Calculated properties

Within r2SCAN+D3(BJ)-ATM+SOC, an isolated sheet of Te2Ti (space group No. 186) (2 layers thick) is found to have a cleavage energy of 0.33 J/m².
Within rVV10, an isolated sheet of F2H2Sn (space group No. 4) (2 layers thick) is found to have a cleavage energy of 0.18 J/m².
Within HSE06+D3, an isolated sheet of PtS4Se2Sn2 (space group No. 8) (2 layers thick) is found to have a cleavage energy of 0.25 J/m².
Within rVV10, an isolated sheet of AsClSe (space group No. 186) (5 layers thick) is found to have a cleavage energy of 0.58 J/m².
An isolated sheet of AlCl6Sc (space group No. 146) (1L) was studied in rev-vdW-DF2, where its cleavage energy equals 0.19 J/m².
Within rev-vdW-DF2, an isolated sheet of antimonselite (Sb2Se3) (1L) (remark: doubtful) is found to have a cleavage energy of 0.46 J/m².
An isolated sheet of Hf2Se8TiZr (space group No. 12) (3 layers thick) was studied in rVV10, where its cleavage energy equals 0.47 J/m².
Within r2SCAN+D3(BJ), an isolated sheet of Ga3InSSe3 (space group No. 6) (2 layers thick) is found to have a cleavage energy of 0.26 J/m².